Calculated properties

Boltzmann equation in the hybrid HSE06 gives CdCsErTe3 in Cmcm (temperature: 300) a mean phonon thermal conductivity at 300 K from Boltzmann transport with the HSE06 hybrid functional of 0.63 W/(m K), a LTC in the most thermally resistive direction at 300 K from the phonon Boltzmann equation at the HSE06 level of 0.24 W/(m K), an anisotropy factor κ_lat(max)/κ_lat(min) at T = 300 K from the BTE with the HSE06 hybrid functional of 4.29, an average fractional linewidth Γ/ω at T = 300 K from the HSE06 phonon BTE of 2.93 % and a coherence (tunnelling) conductivity normalised to total κL at 300 K (HSE06 + BTE) of 11.27 %.
Boltzmann equation in r²SCAN+rVV10 gives MgZnS2 in Pna21 (temperature: 300) a directionally averaged lattice thermal conductivity κL at 300 K from the r2SCAN phonon BTE of 12.51 W/(m K), a minimum principal component of κph(300 K) from the BTE at the r²SCAN level of 11.97 W/(m K), a ratio of κL in the most conductive direction to that in the least conductive at 300 K (Boltzmann transport, r²SCAN) of 1.10, a r2SCAN Boltzmann-equation mean phonon linewidth relative to frequency at 300 K of 1.11 % and a relative coherence contribution to the lattice thermal conductivity at 300 K (BTE, r2SCAN) of 1.38 %.
PBEsol, with HSE06's band energies predicts that rh-In2O3 has a hole transport relaxation time τh of 7 fs, a hole mobility parallel to the c axis of a uniaxial crystal of 5 cm²/Vs, a full-matrix-element hole mobility along the axis where it is largest of 5 cm²/Vs, an absolute value of the Seebeck coefficient S at p = 10¹⁸ cm⁻³ (p-type, same model) of 770 μV K⁻¹, a density of states effective mass m*d of holes from HSE06 bands of 16.80 mₑ and an electron mobility perpendicular to the c axis in a tetragonal, trigonal or hexagonal crystal of 510 cm²/Vs.
DFT-HSE06 gives KO2Tb in R-3m (remark: 4f moments left out) a net magnetic moment μ of 0.0 Bohr magnetons per atom.